{"formula": "Ti2AlC", "sg": "P6_3/mmc", "case": "one P atom captured by the Al monovacancy", "xc": "RPBE on rescaled r2SCAN geometries", "remark": "not checked against measurements", "log10 of the vacancy concentration per host atom required to trap 50% of the P at 100 °C": -43.8, "log10 of the vacancy concentration per host atom required to trap 50% of the P at 400 °C": -24.8, "log10 of the vacancy concentration per host atom required to trap 50% of the P at 800 °C": -15.9}
{"formula": "TiAl3", "sg": "I4/mmm", "case": "P trapped at a vacancy of Ti", "xc": "PBEsol on rescaled r2SCAN geometries", "remark": "not checked against measurements", "log10 of the vacancy concentration per host atom required to trap 50% of the P at 100 °C": -34.1, "log10 of the vacancy concentration per host atom required to trap 50% of the P at 400 °C": -19.5, "log10 of the vacancy concentration per host atom required to trap 50% of the P at 800 °C": -12.7}
{"formula": "CoSi2", "sg": "Fm-3m", "case": "one P atom captured by the Co monovacancy", "xc": "r2SCAN+rVV10 on rescaled r2SCAN geometries", "remark": "not checked against measurements", "log10 of the vacancy concentration per host atom required to trap 50% of the P at 100 °C": -24.6, "log10 of the vacancy concentration per host atom required to trap 50% of the P at 400 °C": -13.6, "log10 of the vacancy concentration per host atom required to trap 50% of the P at 800 °C": -8.5}